{"compound": "Zr2Ta3Cr", "space_group": "R-3m", "method": "PET-OMat-S (machine-learned potential)", "shear modulus (VRH average) [GPa]": 44.27, "E_Hill [GPa]": 120.5, "elastic stiffness constant C11 [GPa]": 213.4, "elastic stiffness constant C12 [GPa]": 117.5, "elastic stiffness constant C13 [GPa]": 110.5, "elastic stiffness constant C33 [GPa]": 204.1}
{"compound": "InRu₄Lu₅", "space_group": "P4/mmm", "method": "PET-OMat-S (machine-learned potential)", "shear modulus (VRH average) [GPa]": 47.58, "E_Hill [GPa]": 123.3, "elastic stiffness constant C11 [GPa]": 192.4, "elastic stiffness constant C12 [GPa]": 66.74, "elastic stiffness constant C13 [GPa]": 57.37, "elastic stiffness constant C33 [GPa]": 162.9}
{"compound": "ZnNi₂Mo", "space_group": "P4/mmm", "method": "PET-OMat-S (machine-learned potential)", "shear modulus (VRH average) [GPa]": 83.53, "E_Hill [GPa]": 217.9, "elastic stiffness constant C11 [GPa]": 324.4, "elastic stiffness constant C12 [GPa]": 101.0, "elastic stiffness constant C13 [GPa]": 148.7, "elastic stiffness constant C33 [GPa]": 232.9}
{"compound": "Ir₆NbHf", "space_group": "Fm3̄m", "method": "SevenNet-0 (machine-learned potential)", "shear modulus (VRH average) [GPa]": 60.28, "E_Hill [GPa]": 169.3, "elastic stiffness constant C11 [GPa]": 381.1, "elastic stiffness constant C12 [GPa]": 254.1, "elastic stiffness constant C44 [GPa]": 58.21, "polycrystalline Poisson's ratio ν (Hill average)": 0.405}